First-principles data

Compound  Case  Method  Remark  ¹⁷O quadrupolar coupling constant C_Q [MHz]  Quadrupole asymmetry parameter η
InGaZnO₄ in the amorphous phase  O atom (of a hydroxyl; neighbours In at 2.05 Å (which has 6 O), In at 2.12 Å (6 O); H at 0.978 Å; 0.98 Å from the defect) at interstitial H (charge +1; as a hydroxyl; nearest metals Ga at 2.3 Å, In at 2.5 Å, Zn at 2.5 Å, In at 2.8 Å and In at 3.4 Å)  HSE06 on r²SCAN geometries  such values missed their lab check; a learned potential made the glass; includes a lasting rearrangement of the glass; the sign means little, as η is near 1  7.03  0.83